Computed values

1. trigonal ordered ZnS0.5Se0.5 [#156]: DFT-LDA calculated min. direct gap 1.276 eV
2. hexagonal MoSeTe [#187], +1.5% shear strain between [11-20] and [0001]: rVV10 mean nearest-neighbour distance 2.669 Å, shortest Mo nearest-neighbour distance 2.596 Å, maximum distance from Mo to its first-shell neighbors 2.745 Å
3. monoclinic InGaBSb3 [#8]: DFT (PBE) lattice constant a 22.84 Å, unit-cell edge length b 4.197 Å, lattice parameter c 6.890 Å, volumetric mass density 5.638 g/cc, mean nearest-neighbour distance 2.519 Å, lattice angle β of the conventional cell 90.12 degrees
4. CdTe [P63/mmc]: DFT (PBE) polycrystalline longitudinal elastic wave velocity vl 2.861 km/s, S-wave velocity of the polycrystalline material 1.044 km/s, Debye characteristic temperature from elastic data 114.8 K; vs experiment: CdTe (F-43m): longitudinal speed of sound 3.08 km/s, Debye temperature 162.7 K (single crystal, from elastic constants); CdTe (zincblende, F-43m): transverse speed of sound 1.7 km/s (300 K)
5. tetragonal Ga4Al2P3As3 [#115]: DFT (PBE) V/N 22.2 Å3/atom
6. TiNb2N3 [I4/mmm], +1% uniaxial strain along [110]: DFT (PBE) lattice constant a 3.104 Å, lattice parameter c 13.07 Å, volumetric mass density 7.272 g/cc, mean nearest-neighbour distance 2.147 Å, shortest N nearest-neighbour distance 2.109 Å, maximum distance from N to its first-shell neighbors 2.229 Å
7. Zr2InN [P63/mmc]: DFT (PBEsol) ΔHf -1.24 eV per atom
8. zinc-blende Si0.5Ge0.5: r2SCAN meta-GGA V/N 21.4 Å3/atom
9. rhombohedral Li2TaNbO6 [#148], at 2 GPa: DFT (PBE) calculated min. direct gap 3.115 eV
10. 6H-silicon carbide, started as P63mc (form 2): TPSS (remark: doubtful: it includes the strain energy of another functional's geometry) energy per atom referenced to the R3m structure -0.07 meV atom⁻¹
11. tetragonal HfVO4 [#109]: MACE-MPA-0 (machine-learned potential) Voigt–Reuss–Hill shear modulus 88.56 GPa, Hill-averaged Young's modulus 231.2 GPa, elastic stiffness c11 388.5 GPa, elastic stiffness c12 52.72 GPa, elastic stiffness c13 140.3 GPa, elastic stiffness c33 341.9 GPa
12. tetragonal Rb2FBr [#127], -1% uniaxial strain along [100]: DFT (PBE) calculated E_gap 3.63 eV
13. tetragonal BaSrHf2O6 [#123], +2% biaxial strain in the (001) plane: GW (G₀W₀@PBE) calculated E_gap 4.93 eV
14. rhombohedral CdPbSSe [#160]: DFT (PBEsol) me* 0.21 m_e
15. monoclinic InAl2N3 [#9]: DFT (PBEsol) lattice constant a 9.738 Å, unit-cell edge length b 5.639 Å, lattice parameter c 6.108 Å, volumetric mass density 4.894 g/cc, mean nearest-neighbour distance 1.928 Å, lattice angle β of the conventional cell 121.5 degrees
16. cubic Mg4V6WO16 [#217]: PBE+U maximum local spin moment 1.920 μB
17. ferroelectric LiNbO3 [R3c]: DFT-LDA calculated E_gap 3.32 eV; vs experiment: band gap 4.0 eV (approximate value)
18. rhombohedral ordered Ga0.8In0.2N [#166], -1% biaxial strain in the (0001) plane: GFN1-xTB (tight binding) V/N 11.5 Å3/atom
19. cubic Mg4GeSiO8 [#216], on the lattice of Mg4SnSiO8: DFT (PBEsol) mean nearest-neighbour distance 1.850 Å, mean distance d_avg of the 4 nearest atoms from the Ge site 1.806 Å
20. rock-salt tin telluride [#225], +2% biaxial strain in the (001) plane, other dimensions held: DFT (PBEsol) strain energy 9.685 meV atom⁻¹, average in-plane stress (tensile positive) 2.569 GPa
21. rhombohedral ordered AlP0.5As0.5 [#166]: DFT-LDA calculated E_gap 0.00 eV
22. rhombohedral Y4AgHg2In [#166]: DFT (PBEsol) compression modulus 72 GPa
23. orthorhombic CuCoAl [#47], on the lattice of CuRhAl: DFT-LDA DOS within ~0.2 eV of EF 0.658 states/eV per atom, avg. Fermi velocity vF 4.262 10⁵ m/s, maximum local spin moment 0.000 μB
24. orthorhombic HfTa3 [#65], +3% uniaxial strain along [001]: LAK DOS within ~0.2 eV of EF 1.379 states/eV per atom